{"compound": "outward diffusion of F at the Mo(110) surface", "system": "the most weakly bound atom of an adsorbed layer of 5.3 F atoms/nm² (3 per cell), with the others left on the surface, from its most stable site 2.15 to 4.3 Å deep to that on the surface", "method": "BEEF-vdW + harmonic transition-state theory on rescaled rev-vdW-DF2 geometries and vibrations", "remark": "not checked against measurements; the saddle leads to a state with another adatom moved", "log10 k (k in s⁻¹) at 200 °C": 6.0, "log10 k (k in s⁻¹) at 300 °C": 7.2, "log10 k (k in s⁻¹) at 400 °C": 8.1}
{"compound": "o-HfO₂", "space_group": "Pca2₁", "system": "Ca interstitial migration, path: the lowest for long-range travel along one line, charge +2", "method": "PBEsol", "remark": "depends on the cell's size; a rival form or path lies close; not checked against measurements", "lowest principal value of the migration dipole tensor, P_saddle − ⟨P_ground⟩ with the ground state averaged over its orientations (positive when it dilates the lattice) [eV]": -10.9, "intermediate principal value of the saddle-point elastic dipole tensor relative to the orientation-averaged ground state (positive = expansive) [eV]": 3.5, "largest principal value of the saddle-point elastic dipole tensor relative to the orientationally averaged ground-state dipole tensor (positive for lattice expansion) [eV]": 25.0}
{"compound": "neutral loss of CO on electron ionization of gaseous PtCl(CO) (products: PtCl⁺ + CO + 2 e⁻)", "method": "ωB97M-V//ωB97X-D3(BJ)", "remark": "not checked against measurements", "thermochemical reaction threshold ΔE(0 K) [eV]": 12.00}
{"compound": "rock salt GaN with Zn on 8.33% of the cation sites and Hf on 8.33% of the cation sites", "system": "stress-free, one quasi-random Ga40Zn4Hf4N48 cell", "method": "LDA", "remark": "the same calculation in HSE06 missed its lab check", "calculated energy band gap (counting any defect levels) [eV]": 0.8}